Computed values

Crystal  Space group  Case  Functional  Theoretical E_g [eV]
ZrPtCuIn  P42/mmc  -  AM05  0.00
Co2LiGe  Fm-3m  -  LDA  0.00
Ba2Sr2Hg3Ga  Pmm2  1 + 1 superlattice  HSE06  0.00
Ti4Ga2GeC  P-3m1  1 + 1 superlattice  HSE06  0.00